Compound	Symmetry	System	Method	Remark	Result
Cd3SSeTe	Cm	-	PET-OMat-S (machine-learned potential)	-	V/N 31 A^3/atom
tetragonal ordered Zn0.5Cd0.5Te	P-4m2	-	PBEsol	-	formation energy from the elements -0.4 eV atom⁻¹
trigonal ordered Cd0.75Hg0.25Se0.5Te0.5	P3m1	-	LDA	-	formation energy from the elements -0.4 eV atom⁻¹
BaSrZn2N2F2	P4mm	1 + 1 superlattice	HSE06@PBE	-	calculated band gap 2.3 eV
rhombohedral Ca2N	R-3m	-	WC	-	density of electronic states g(E) within roughly 0.4 eV on either side of the Fermi level 0.309 states/eV per atom
monoclinic NaAsSe2	Cm	-	PBEsol	doubtful	reciprocal of the direction-averaged inverse hole effective mass 0.208 m_e
SnSSe	-	sheet, two layers, turned 180°, Se over Se	PBE0@PBE	-	calculated band gap 2.2 eV
orthorhombic ordered TiTa0.5Nb0.5CuRu	Pmm2	superlattice with a 2 + 2 repeat	MACE-MPA-0 (machine-learned potential)	-	formation energy from the elements -0.2 eV atom⁻¹